Formula, Symmetry, System, Functional, Remark, Result
quartz (SiO2), #154, "Hf_{Si}–S_{O} center, charge +1, spin 1/2, about C1 symmetry, nucleus: O with 2 Si at 1.62 Å, 3.25 Å from the atom with the most spin", r2SCAN on HSE06 geometries, in a test radical the isotropic part was over 25% off the all-electron value, isotropic hyperfine interaction with the oxygen-17 nucleus -9.05 MHz; ¹⁷O dipolar hyperfine coupling T (A∥ = a_iso + 2T) -2.66 MHz
sapphire (Al2O3), -, "Ga_{Al}–Zn_{Al} center, 0 charge state, S = 1/2, symmetry close to C1", PBEsol on HSE06 geometries, "HSE06, which gave the structure, may spread the hole too far", integrated spin density summed over all Al sites -0.01 electrons; integrated spin density summed over all Ga sites 0.00 electrons; integrated spin density summed over all O sites 0.91 electrons; integrated spin density summed over all Zn sites 0.10 electrons
interstitial Y in amorphous Si2N2O, -, "q = +3, midgap Fermi level, mean over the most stable site in each supercell", PBEsol on r2SCAN geometries, not checked against measurements; a learned potential made the glass; the guest binds to a flaw of the glass in some cells; this method may prefer other sites, solution energy relative to bulk Y -0.06 eV; E_sol vs. isolated Y atom -4.67 eV
amorphous gallium-zinc oxide (1:5 Ga:Zn), -, "O atom (bonded to 1 Ga and 3 Zn; 3.53 Å from the defect) at an O vacancy (charge +2; the missing O was bonded to 1 Ga and 2 Zn; nearest metals Ga at 2.4 Å, Zn at 2.7 Å, Zn at 2.7 Å, Zn at 2.7 Å and Zn at 2.8 Å)", HSE06 on r2SCAN geometries, such values missed their lab check; a learned potential made the glass, C_Q(¹⁷O) 4.43 MHz
amorphous phase of In-Ga-Zn-O with 5:1:6 cation stoichiometry, -, "O atom (bonded to 3 In and 1 Zn at 1.98 to 2.28 Å), no defects, quench #7", r2SCAN with semicore states, such values missed their lab check; a learned potential made the glass, C_Q(¹⁷O) -1.55 MHz
amorphous phase of In-Ga-Zn-O with 2:1:2 cation stoichiometry, -, "Ga atom (bonded to 4 O; 3.45 Å from the defect) at interstitial H (charge -1; as a hydroxyl; nearest metals Zn at 2.3 Å, Zn at 2.4 Å, In at 2.4 Å, Zn at 2.5 Å and Ga at 3.3 Å)", r2SCAN, "such values missed their lab check; a learned potential made the glass; it may ionize in a larger cell; metals trap two of the electrons, and in HSE06 such forms are almost never as stable as charge +1", C_Q (e²qQ/h) of ⁷¹Ga 7.6 MHz; quadrupole asymmetry parameter η 0.40
gas-phase formation of NbClI4 and SiCl3I from NbI5 and SiCl4 via ligand exchange, -, -, ωB97M-V//ωB97X-D3(BJ), not checked against measurements, H(TS) − H(separated reactants) at 298 K on the singlet (S = 0) surface 97.3 kJ/mol
titanium aluminum carbide Ti2AlC, #194, "Hf diffusion via vacancies, on the Al sublattice, in a pair with one Al vacancy", optB86b-vdW on r2SCAN geometries, not checked against measurements; an upper bound; activation energies built on it missed their lab check, "in-plane migration barrier, (001) plane 0.96 eV; highest saddle-point energy for solute jumps, relative to the most stable solute–vacancy pair 0.69 eV"
amorphous phase of In-Ga-Zn-O with 3:2:1 cation stoichiometry, -, "Zn atom (bonded to 4 O; 3.90 Å from the defect) at interstitial H (charge -1; as a hydroxyl; nearest metals Ga at 2.4 Å, In at 2.7 Å, Ga at 2.8 Å, Ga at 3.0 Å and Ga at 3.0 Å)", HSE06 on r2SCAN geometries, "such values missed their lab check; a learned potential made the glass; metals trap two of the electrons, and in HSE06 such forms are almost never as stable as charge +1", electric quadrupole interaction constant C_Q(⁶⁷Zn) -24.3 MHz
wurtzite AlN, #186, "Y_{Al}–V_{Al} center, charge -1, spin 1, about Cs symmetry, nucleus: Al with 4 N at 1.87 to 1.89 Å, 1.88 Å from the atom with the most spin, mean of 2 alike", HSE06, the isotropic part lacks core polarization, ²⁷Al Fermi contact coupling A_iso -11.6 MHz; ²⁷Al dipolar hyperfine coupling b (A_∥ = a_iso + 2b) 0.80 MHz
bare (111) slab of bixbyite-phase In2O3, -, "reacted Cl2 (split into Cl (on O) and Cl (on In)), coverage 0.56 × 10¹⁴ cm⁻²", r2SCAN on r2SCAN+rVV10 geometries, other products may be lower, adsorbate-induced VL shift vs. the surface before adsorption 0.16 eV
[Hf(C3H4O3)(OH)4]²⁻(aq), -, "distorted octahedral, singlet, ligand bound by 1 alcohol O and 1 carboxyl O; ligand, in any protonation state: L-lactate", ωB97M-V/SMD//B3LYP-D4 with no outer waters, -, WBI(Hf–O_alcohol) 0.66; Wiberg bond index between Hf and the carboxyl O of the ligand 0.37; minimum Hf–OH Wiberg bond order 0.65; Hf–OH Wiberg bond order (highest value) 0.70